Calculated properties

Within SevenNet-0 (machine-learned potential), distrontium cuprate (Immm, No. 71) (-1.5% [010] uniaxial strain) is found to have an energy relative to the unstrained cell of 1.434 meV/atom and a uniaxial stress, positive in tension of -2.062 GPa.
Within GGA-PBEsol, ordered GdSe0.5S0.5 (R-3m, No. 166) (remark: doubtful) is found to have a density of states within about 0.2 eV of the Fermi level of 0.702 states/eV per atom.
Within GGA-PBEsol, KScTi2O6 (I-42m, No. 121) is found to have a calculated band gap of 2.03 eV.
Within AM05, TiCoNiSi6 (P3m1, No. 156) (+2% [1-100] uniaxial strain, lateral dimensions fixed) (remark: doubtful: the average over energy may be far from the value at the Fermi level itself, and can even change the other way) is found to have a density of states within about 0.2 eV of the Fermi level of 0.261 states/eV per atom.
WTiO4 (Cmmm) (+2% biaxial strain in the (010) plane) was studied in MACE-MPA-0 (machine-learned potential) (remark: doubtful: it relaxed to a cell whose proportions differ from the given one's by over 8%), where its energy relative to the unstrained cell equals 11.03 meV/atom and its mean in-plane stress, positive in tension equals 7.448 GPa.
cubic perovskite BaNbO3 (Pm-3m, No. 221) was studied in GGA-PBE, where its density equals 6.576 g/cm³, its mean distance to the nearest neighbour equals 2.234 Å, its lattice constant a equals 4.126 Å and its mean distance from the Ba site to its 12 nearest neighbours equals 2.918 Å. When it is measured, a = 4.085 Å (perovskite, first of two samples, powder diffraction).
CuPt-ordered In0.5Ga0.5P was studied in PET-OMat-S (machine-learned potential), where its lowest optical phonon at the zone centre (negative if imaginary) equals 56.65 cm⁻¹.
BaSc2SnO6 (R32, No. 155) was studied in PBE+U+D3(BJ)-ATM, where its lowest optical phonon at the zone centre (negative if imaginary) equals -168.7 cm⁻¹.
Sc3AlO6 (R3, No. 146) was studied in MACE-MPA-0 (machine-learned potential), where its volume equals 11.1 Å³/atom.
Within revTPSS, IrCu (P-1) (remark: doubtful: it includes the strain energy of another functional's geometry) is found to have an energy of formation of 0.52 eV/atom.
ordered Sc0.375Ga0.25Al0.375N (P3m1, No. 156) was studied in PET-MAD-S 1.6 (machine-learned potential) (remark: without LO-TO splitting), where its top optical phonon equals 789 cm-1.
Within GGA-PBEsol, ordered In0.75Al0.25P (R3m, No. 160) (ε_biax = +2% in the (0001) plane) is found to have a strain normal to the (0001) plane of -1.141 %.
Ti4N4SO (Cm) (+3% shear strain between [100] and [010]) was studied in MACE-MPA-0+D3(BJ) (machine-learned potential), where its energy relative to the unstrained cell equals 0.671 meV/atom and its shear stress equals 0.432 GPa.
Within GGA-PBE, orthorhombic MnNiSi is found to have a density of states within about 0.4 eV of the Fermi level of 0.430 states/eV per atom, a spin polarisation near the Fermi level of -41.52 % and a largest spin moment on one atom of 3.009 μB.
Within WC, SbFeNi2O6 (R3, No. 146) is found to have a calculated band gap of 0.00 eV.
Within GGA-PBE, Pb3Ti2SnO9 (Pm, No. 6) is found to have a volume of 14.6 Å³/atom.
Within GGA-PBEsol, mercury indium selenide (Aem2, No. 39) is found to have a density of 6.285 g/cm³, a mean distance to the nearest neighbour of 2.594 Å, a lattice constant a of 8.257 Å, a lattice constant b of 8.266 Å, a lattice constant c of 11.55 Å and a mean distance from the Hg site to its 4 nearest neighbours of 2.661 Å. When HgIn2Se4 (defect chalcopyrite, I-4) is measured, the density is 6.3 g/cm³.
Within r²SCAN, Ba2Sn2O5Te (I422, No. 97) (under 2 GPa pressure) is found to have a lattice constant a of 6.075 Å, a lattice constant c of 9.482 Å, a density of 6.830 g/cm³ and a mean distance to the nearest neighbour of 2.370 Å.
Within vdW-DF2, BiGaO3 (P63/mmc) is found to have a bulk modulus of 117 GPa.
Within RPBE, HfTaC (R3m, No. 160) is found to have an energy of formation of -0.61 eV/atom.
Within PBE+U, Ba2SrTi3O9 (Cmm2) (remark: doubtful: this method may have relaxed the cell to another structure than the given one) is found to have a volume of 13.0 Å³/atom.
ordered In0.5Ga0.5Bi (P4/mmm, No. 123) (ε_biax = +3% in the (001) plane) was studied in GGA-PBE, where its strain normal to the (001) plane equals -3.056 %.
Within rev-vdW-DF2, tungstenite (tungsten disulfide) (P6_3/mmc, No. 194) is found to have a bulk modulus of 60 GPa. Experimentally, it has a bulk modulus of 61 GPa.
titanium nitride (Fm-3m, No. 225) (lattice parameters set to TiC values) was studied in SCAN, where its density of states within about 0.2 eV of the Fermi level equals 0.444 states/eV per atom and its mean Fermi velocity equals 6.866 10⁵ m/s.
Within GGA-PBE, ordered Ga0.5Al0.5Sb (P3m1, No. 156) is found to have a volume of 30.4 Å³/atom.
Ga2NAs (P3m1, No. 156) (ε_biax = -2.4% in the (0001) plane) was studied in PET-MAD-S 1.6 (machine-learned potential), where its volume equals 16.1 Å³/atom.
Within r²SCAN, Ni3Pb2S2 (R-3m, No. 166) (ε_biax = -1.5% in the (0001) plane) is found to have an energy relative to the unstrained cell of 3.109 meV/atom and a mean in-plane stress, positive in tension of -1.736 GPa.
KYHf2Te6 (Amm2, No. 38) was studied in GGA-PBEsol, where its density equals 5.936 g/cm³, its mean distance to the nearest neighbour equals 2.908 Å, its lattice constant a equals 11.04 Å, its lattice constant b equals 7.885 Å, its lattice constant c equals 8.038 Å and its mean distance from the Te site to its first shell of neighbours equals 2.899 Å.
ordered KTa0.5Nb0.5O3 (P4/mmm, No. 123) (ε_biax = +1% in the (110) plane) was studied in GGA-PBEsol (remark: without LO-TO splitting), where its top optical phonon equals 779 cm-1.
GaAlP2 (P3m1) (at 1 GPa) was studied in GGA-PBE, where its lattice constant a equals 3.868 Å, its lattice constant c equals 6.364 Å, its density equals 3.196 g/cm³, its mean distance to the nearest neighbour equals 2.372 Å, its shortest distance from Al to its first shell of neighbours equals 2.368 Å and its longest distance from Al to its first shell of neighbours equals 2.383 Å.
A sheet of GaAlTe2 was studied in PBE0@PBE, where its calculated band gap equals 3.19 eV.
Within PBE+D3(BJ), MgCdZnO3 (P3m1, No. 156) (+1.5% [1-100] uniaxial strain) is found to have a calculated smallest direct gap of 0.909 eV.